compound, space group, system, method, result
Sc-Pt-Cu compound Sc2PtCu2, "I4/mmm, no. 139", under uniaxial strain of -2.4% in the [110] direction, vdW-DF-C09, DOS within ~0.2 eV of EF 0.395 states/eV per atom
W2HfS2Se2Te2, P3m1, -, PBEsol+SOC, DOS within ~0.2 eV of EF 0.358 states/eV per atom
IrCr2SbO8, "Cmmm, no. 65", under uniaxial strain of +1.5% in the [001] direction, PBEsol, DOS within ~0.4 eV of EF 0.271 states/eV per atom; spin polarization around the Fermi energy 77.64 %; highest spin magnetic moment among all atomic sites 2.324 μ_B; strain-induced change in total energy 2.601 meV atom⁻¹; σ_uniaxial (tensile > 0) 5.611 GPa
Ag-Cu compound Ag5Cu3, "P2/m, no. 10", under biaxial strain of +1.6% in the (001) plane, HSE06, DOS within ~0.2 eV of EF 0.251 states/eV per atom